tetragonal AgCuAl2Te4 (silver copper aluminum telluride) in I-4; r²SCAN+rVV10; Ag-projected ⟨ω_ph⟩: 85 cm⁻¹; Cu-projected ⟨ω_ph⟩: 118 cm⁻¹; Al-projected ⟨ω_ph⟩: 280 cm⁻¹; Te-projected ⟨ω_ph⟩: 113 cm⁻¹
orthorhombic La2PtO4 (lanthanum platinum oxide) in Cmce, at T = 600 K; r2SCAN meta-GGA; cubic anharmonicity of the forces at classical thermal amplitudes as a percentage of the harmonic term: 25; percent of heat-carrying phonon scattering due to four-phonon processes: 26; percentage contribution of tunneling to thermal conductivity: 12
monoclinic K2PdF4 (potassium palladium fluoride) in C2/m, hole carriers; r²SCAN+SOC (remark: The holes are so heavy that they may hop rather than move in bands, which the calculation assumes); thermopower at 300 K for a doping level of 1e+18 cm⁻³: 816 μV K⁻¹; thermopower at 300 K for a doping level of 1e+19 cm⁻³: 618 μV K⁻¹; thermopower at 300 K for a doping level of 1e+20 cm⁻³: 419 μV K⁻¹; thermopower at 300 K for a doping level of 1e+21 cm⁻³: 222 μV K⁻¹
orthorhombic MnO2H in Pnma, at T = 300 K; r²SCAN+U; median mean free path of heat-carrying phonons: 48 nm; median velocity of the phonons responsible for heat conduction: 3.8 km s⁻¹; median relaxation time τ of the heat carriers: 11 ps
hexagonal Cu6GeMoS8 in P6_3mc, at T = 300 K; r2SCAN meta-GGA; lattice thermal conductivity (k_L): 6.2 W/m·K; isotopically pure lattice thermal conductivity: 6.3 W/m·K; phonon thermal conductivity κ_ph in grains of size 100 nm: 2.6 W/m·K; lattice heat diffusivity: 3.1 mm²/s; isochoric heat capacity Cv: 1.98 MJ/(m³ K); anharmonic linewidth/frequency (heat-capacity-weighted, %): 2.4
tetragonal SnRhSbO6 in P4_2nm, hole carriers; HSE06+SOC (remark: The holes are so heavy that they may hop rather than move in bands, which the calculation assumes); thermopower at 900 K for a doping level of 1e+18 cm⁻³: 858 μV K⁻¹; thermopower at 900 K for a doping level of 1e+19 cm⁻³: 660 μV K⁻¹; thermopower at 900 K for a doping level of 1e+20 cm⁻³: 462 μV K⁻¹; thermopower at 900 K for a doping level of 1e+21 cm⁻³: 262 μV K⁻¹
rhombohedral YCaAsSe in R3m; r²SCAN+rVV10 (remark: without LO-TO splitting); ω_max(Γ): 236 cm⁻¹
chalcopyrite SnMgAs2; r²SCAN+SOC (remark: The undoped crystal's own electrons and holes change the coefficient by 10 μV/K or more up to 10¹⁸ per cm³ at 900 K, and the second set's often at heavier doping and lower temperature too. Those values hang on the gap, and on giving electrons and holes the same relaxation time. r2SCAN usually makes a gap too narrow. HSE06 gives these bands a gap of 1.25 eV); undoped electrical conductivity over relaxation time at 600 K: 0.00025 ×10¹⁸ per Ω m s; undoped electrical conductivity over relaxation time at 900 K: 0.011 ×10¹⁸ per Ω m s